First-principles data

compound & system & theory & remark & energy above the polar Pca2_1 film [meV per formula unit] \\
\hline
polar Pca2₁ phase of ZrO$_{2}$ with 6.25 cat.% Ga and compensating vacancies on 1.56% of O sites & epitaxially strained to the (111) plane of the polar phase at +1% biaxial strain, in its own lowest-energy orientation, single Zr$_{30}$Ga$_{2}$O$_{63}$ SQS & LDA & not checked against measurements & 0.0 \\
monoclinic (P21/c) Hf0.5Zr0.5O2 with Gd on 12.5% of the cation sites and compensating vacancies on 3.12% of the O sites & clamped to the polar phase's (001) plane at +2% biaxial strain, in its own lowest orientation, one quasi-random Hf14Zr14Gd4O62 cell & GGA-PBEsol & not checked against measurements & -55.0 \\
antipolar orthorhombic (Pbca) Hf0.5Zr0.5O2 with Ba on 3.12% of the cation sites and compensating vacancies on 1.56% of the O sites & clamped to the polar phase's (001) plane at +1% biaxial strain, in its own lowest orientation, one quasi-random Zr16Hf15BaO63 cell & LDA & not checked against measurements & -21.0 \\
tetragonal-phase ZrO$_{2}$ (P42/nmc) with substitutional nitrogen on 3.12% of the anion sublattice and 1.56% of oxygen sites left empty as compensating vacancies & epitaxially matched to polar-phase (111) at 0% in-plane biaxial strain, oriented to minimize its own energy, Zr$_{32}$O$_{61}$N$_{2}$ cell & r2SCAN+rVV10 & this method missed its lab check & 10.9 \\
HfO$_{2}$:Ce (Pca2₁, Ce on 12.5% of cation sites) & epitaxially strained to the (001) plane of the polar phase at +2% biaxial strain, in its own lowest-energy orientation, single Hf$_{28}$Ce$_{4}$O$_{64}$ SQS & r²SCAN & not checked against measurements & -14.0 \\
orthorhombic Hf$_{0.5}$Zr$_{0.5}$O$_{2}$ (space group Pbca, antipolar) & epitaxially strained to the (011) plane of the polar phase at +1% biaxial strain, in its own lowest-energy orientation, single Hf$_{16}$Zr$_{16}$O$_{64}$ SQS & GGA-PBEsol & not checked against measurements & -9.6 \\
tetragonal (P42/nmc) HfO2 with Mg on 6.25% of the cation sites and compensating vacancies on 3.12% of the O sites & clamped to the polar phase's (111) plane at 0% biaxial strain, in its own lowest orientation, one quasi-random Hf30Mg2O62 cell & r²SCAN & the same calculation in r2SCAN+rVV10 missed its lab check; the tetragonal cell is distorted, and is tetragonal only on average & 21.7 \\
Hf$_{0.5}$Zr$_{0.5}$O$_{2}$:Sn (Pca2₁, Sn on 6.25% of cation sites) & epitaxially strained to the (111) plane of the polar phase at -2% biaxial strain, in its own lowest-energy orientation, single Hf$_{15}$Zr$_{15}$Sn$_{2}$O$_{64}$ SQS & HSE06 on r2SCAN+rVV10 geometries & not checked against measurements & -0.5 \\
polar Pca2₁ phase of Hf$_{0.5}$Zr$_{0.5}$O$_{2}$ with 6.25 cat.% Lu and compensating vacancies on 1.56% of O sites & epitaxially strained to the (001) plane of the polar phase at -2% biaxial strain, in its own lowest-energy orientation, single Hf$_{15}$Zr$_{15}$Lu$_{2}$O$_{63}$ SQS & r²SCAN & not checked against measurements & -23.8 \\
polar Pca2₁ phase of HfO$_{2}$ with 12.5 cat.% La and compensating vacancies on 3.12% of O sites & epitaxially strained to the (001) plane of the polar phase at +2% biaxial strain, in its own lowest-energy orientation, single Hf$_{28}$La$_{4}$O$_{62}$ SQS & r2SCAN+rVV10 & not checked against measurements; the polar phase is strongly distorted & -13.9 \\
antipolar Pbca phase of HfO$_{2}$ with Er substituted on 6.25% of the cation sites and 1.56% of the O sites vacant for charge compensation & epitaxially strained to the (111) plane of the polar phase at -2% biaxial strain, in its own lowest-energy orientation, single Hf$_{30}$Er$_{2}$O$_{63}$ SQS & r²SCAN & not checked against measurements & -14.7 \\
monoclinic (P21/c) HfO2 & clamped to the polar phase's (101) plane at +3% biaxial strain, in its own lowest orientation & r2SCAN+rVV10 & not checked against measurements & -57.9 \\
t-ZrO$_{2}$:Ga (P42/nmc) with 12.5% Ga on the cation sublattice and 3.12% charge-compensating V_O on the O sublattice & epitaxially strained to the (111) plane of the polar phase at +2% biaxial strain, in its own lowest-energy orientation, single Zr$_{28}$Ga$_{4}$O$_{62}$ SQS & r2SCAN+rVV10 & this method missed its lab check; the polar phase is strongly distorted; the tetragonal cell is distorted, and is tetragonal only on average & -27.3 \\
t-HfO$_{2}$:Gd (P42/nmc) with 6.25% Gd on the cation sublattice and 1.56% charge-compensating V_O on the O sublattice & epitaxially strained to the (111) plane of the polar phase at +3% biaxial strain, in its own lowest-energy orientation, single Hf$_{30}$Gd$_{2}$O$_{63}$ SQS & LDA & the same calculation in r2SCAN+rVV10 missed its lab check; the tetragonal cell is distorted, and is tetragonal only on average & -15.9 \\
monoclinic (P21/c) ZrO2 with Sn on 6.25% of the cation sites & clamped to the polar phase's (111) plane at 0% biaxial strain, in its own lowest orientation, one quasi-random Zr30Sn2O64 cell & HSE06 on r2SCAN+rVV10 geometries & not checked against measurements; the monoclinic phase is strongly distorted & 0.0 \\
polar Pca2₁ phase of Hf$_{0.5}$Zr$_{0.5}$O$_{2}$ with 6.25 cat.% Mg and compensating vacancies on 3.12% of O sites & epitaxially strained to the (111) plane of the polar phase at +2% biaxial strain, in its own lowest-energy orientation, single Hf$_{15}$Zr$_{15}$Mg$_{2}$O$_{62}$ SQS & r²SCAN & not checked against measurements & 0.5 \\